Computed values

| compound | symmetry | case | theory | calculated band gap Eg [eV] |
|---|---|---|---|---|
| monoclinic ordered Sn₀.₁₂₅Ge₀.₈₇₅Se | Cm | +0.8% biaxial strain in the (001) plane | rVV10 | 0.89 |